Calculated properties

Compound  Space group  System  Method  Result
LiMn2O2(PO4)  P-1, #2  element: Li  r²SCAN+U  average Li binding energy 4.18 eV/atom; average voltage for complete lithium deintercalation 4.18 V; relative volume increase over the lattice with all lithium extracted 7.2 %; E_hull of the fully Li-depleted phase (that phase excluded from the hull) 92 meV per atom; average voltage for full Li extraction 4.18 V
LiFeTiO4  Imma, #74  element: Li  r²SCAN+U  average Li binding energy 5.20 eV/atom; average voltage for complete lithium deintercalation 5.20 V; relative volume increase over the lattice with all lithium extracted 3.4 %; E_hull of the fully Li-depleted phase (that phase excluded from the hull) 296 meV per atom; energy above hull after full Li removal 296 meV per atom
LiMgRhCl6  P2/c, #13  element: Li  r2SCAN  average Li binding energy 4.73 eV/atom; average voltage for complete lithium deintercalation 4.73 V; relative volume increase over the lattice with all lithium extracted 6.7 %; E_hull of the fully Li-depleted phase (that phase excluded from the hull) 100 meV per atom; average voltage for full Li extraction 4.73 V
LiMgFeF6  Cmmm, #65  element: Li  r²SCAN+U  average Li binding energy 7.09 eV/atom; average voltage for complete lithium deintercalation 7.09 V; relative volume increase over the lattice with all lithium extracted -0.9 %; E_hull of the fully Li-depleted phase (that phase excluded from the hull) 91 meV per atom; average voltage for full Li extraction 7.09 V
layered lithium chromite  R-3m, #166  element: Li  r²SCAN+U  average Li binding energy 4.13 eV/atom; average voltage for complete lithium deintercalation 4.13 V; relative volume increase over the lattice with all lithium extracted 6.3 %; E_hull of the fully Li-depleted phase (that phase excluded from the hull) 241 meV per atom; average voltage for full Li extraction 4.13 V
LiCoTiNbO6  R3, #146  element: Li  r²SCAN+U  average Li binding energy 3.93 eV/atom; average voltage for complete lithium deintercalation 3.93 V; relative volume increase over the lattice with all lithium extracted 4.7 %; E_hull of the fully Li-depleted phase (that phase excluded from the hull) 71 meV per atom; largest strain induced by complete lithium deinsertion 2.7 %
LiCoP2O7  P2_1, #4  element: Li  r²SCAN+U  average Li binding energy 5.65 eV/atom; average voltage for complete lithium deintercalation 5.65 V; relative volume increase over the lattice with all lithium extracted 10.4 %; E_hull of the fully Li-depleted phase (that phase excluded from the hull) 127 meV per atom; average voltage for full Li extraction 5.65 V
colquiriite-type LiCaCrF6  -  element: Li  r2SCAN  average Li binding energy 5.19 eV/atom; average voltage for complete lithium deintercalation 5.19 V; relative volume increase over the lattice with all lithium extracted -0.5 %; E_hull of the fully Li-depleted phase (that phase excluded from the hull) 5 meV per atom; theoretical specific energy as a cathode material for lithium batteries 653 Wh/kg
Li2Co2(SO4)3  C2, #5  element: Li  r²SCAN+U  average Li binding energy 4.99 eV/atom; average voltage for complete lithium deintercalation 4.99 V; relative volume increase over the lattice with all lithium extracted 10.1 %; E_hull of the fully Li-depleted phase (that phase excluded from the hull) 47 meV per atom; average voltage for full Li extraction 4.99 V
LiMn2O2(AsO4)  P-1, #2  element: Li  r²SCAN+U  average Li binding energy 3.83 eV/atom; average voltage for complete lithium deintercalation 3.83 V; relative volume increase over the lattice with all lithium extracted 4.8 %; E_hull of the fully Li-depleted phase (that phase excluded from the hull) 49 meV per atom; average voltage for full Li extraction 3.83 V
LiGaCr4O8  F-43m  element: Li  r²SCAN+U  average Li binding energy 4.79 eV/atom; average voltage for complete lithium deintercalation 4.79 V; relative volume increase over the lattice with all lithium extracted 1.3 %; E_hull of the fully Li-depleted phase (that phase excluded from the hull) 72 meV per atom; average voltage for full Li extraction 4.79 V
LiNi2O4  Imma, #74  element: Li  r²SCAN+U  average Li binding energy 4.51 eV/atom; average voltage for complete lithium deintercalation 4.51 V; relative volume increase over the lattice with all lithium extracted 7.6 %; E_hull of the fully Li-depleted phase (that phase excluded from the hull) 139 meV per atom; average voltage for full Li extraction 4.51 V
LiFeF4  P2_1/c, #14  element: Li  r²SCAN+U  average Li binding energy 6.51 eV/atom; average voltage for complete lithium deintercalation 6.51 V; relative volume increase over the lattice with all lithium extracted 4.4 %; E_hull of the fully Li-depleted phase (that phase excluded from the hull) 29 meV per atom; theoretical specific energy as a cathode material for lithium batteries 1257 Wh/kg
Li2Co2(PO4)(P2O7)  P1, #1  element: Li  r²SCAN+U  average Li binding energy 4.81 eV/atom; average voltage for complete lithium deintercalation 4.81 V; relative volume increase over the lattice with all lithium extracted -2.3 %; E_hull of the fully Li-depleted phase (that phase excluded from the hull) 94 meV per atom; average voltage for full Li extraction 4.81 V
Li2Ni3F12  P2, #3  element: Li  r2SCAN  average Li binding energy 7.07 eV/atom; average voltage for complete lithium deintercalation 7.07 V; relative volume increase over the lattice with all lithium extracted 1.6 %; E_hull of the fully Li-depleted phase (that phase excluded from the hull) 51 meV per atom; average voltage for full Li extraction 7.07 V
Li5Fe3F12  P1, #1  element: Li  r²SCAN+U  average Li binding energy 5.23 eV/atom; average voltage for complete lithium deintercalation 5.23 V; relative volume increase over the lattice with all lithium extracted 9.3 %; E_hull of the fully Li-depleted phase (that phase excluded from the hull) 34 meV per atom; theoretical specific energy as a cathode material for lithium batteries 1630 Wh/kg